r²SCAN gives tetragonal YSc$_2$AlN (P4/mmm) a quadrupole coupling size (N) of 0.240 MHz and a highest NQR line (N) of 0.180 MHz.

r²SCAN gives the 121Sb Mössbauer spectrum of Y4AlSbS9 (Aea2) an isomer shift against InSb (Sb) of -4.59 mm/s, a quadrupole coupling (Sb) of 11.30 mm/s, a field gradient Vzz (Sb) of -25.8 ×10²¹ V/m² and a field gradient's asymmetry (Sb) of 0.65.

r²SCAN gives trigonal BiPtGaO$_6$ (P$\bar{3}$1c) a permittivity at 633 nm (ε1) of 3.5 and a permittivity at 633 nm (ε2) of 3.4.

r²SCAN gives tetragonal Ca$_2$Ni$_4$PtGe$_3$ (P$\bar{4}$m2) a width of hyperbolic range of 0.00 eV and a mean interband ε2 from 800 to 2500 nm of 28.